Simulation summary

We ran r2SCAN+rVV10 on HfO₂ (polar orthorhombic, No. 29) doped with Al and W on 6.25% and 3.12% of the cation sites respectively (stress-free, one quasi-random Hf29Al2WO64 cell) and found that its mean Born effective charge of Al is 3.44 e, its mean Born effective charge of Hf is 5.19 e, its mean Born effective charge of W is 6.67 e and its mean Born effective charge of O is -2.57 e.
When oxygen-deficient, aluminum-doped ZrO₂ in the polar Pca21 structure (compensating vacancies on 1.56% of O sites, dopants on 6.25% of cation sites and filling adjacent cation layers one by one along the c axis) (stress-free, Zr30Al2O63 cell) is calculated with r2SCAN+rVV10, the mean Born effective charge of Al is 3.27 e, the mean Born effective charge of Zr is 5.33 e and the mean Born effective charge of O is -2.64 e.
We ran r2SCAN+rVV10 on Hf₀.₅Zr₀.₅O₂ (polar orthorhombic, No. 29) doped with Al and P on 6.25% and 6.25% of the cation sites respectively (stress-free, one quasi-random Hf14Zr14Al2P2O64 cell) and found that its mean Born effective charge of Al is 3.24 e, its mean Born effective charge of Hf is 5.19 e, its mean Born effective charge of Zr is 5.26 e, its mean Born effective charge of P is 4.11 e and its mean Born effective charge of O is -2.52 e.